First-principles data

r2SCAN predicts that Cu2Zr2La2O in I4/mmm has a modulus of elasticity in shear of 35 GPa and a Young's modulus (Y) of 93 GPa. r2SCAN predicts that Al5Ni3Ta3Hf in Cm has a modulus of elasticity in shear of 113 GPa and a Young's modulus (Y) of 280 GPa.